| crystal | symmetry | theory | r2SCAN Reuss-averaged bulk modulus at 300 K [GPa] |
|---|---|---|---|
| Pb$_{2}$Y$_{2}$O$_{7}$ | Fd-3m | r2SCAN, Reuss's bound at 300 K | 151.2 |
| TaNb$_{2}$AuC$_{2}$S | R3m | r2SCAN, Reuss's bound at 300 K | 186.6 |
| LuPaO$_{4}$ | I4$_{1}$/amd | r2SCAN, Reuss's bound at 300 K | 207.6 |
| Sc$_{2}$Os | I4/mmm | r2SCAN, Reuss's bound at 300 K | 69.0 |
| CsScTe$_{2}$ | R-3m | r2SCAN+rVV10, Reuss's bound at 300 K | 31.7 |
| Hf$_{6}$C$_{2}$N$_{5}$ | C2/m | r2SCAN, Reuss's bound at 300 K | 231.0 |
| CsPaO$_{3}$ | Pm-3m | r2SCAN, Reuss's bound at 300 K | 136.9 |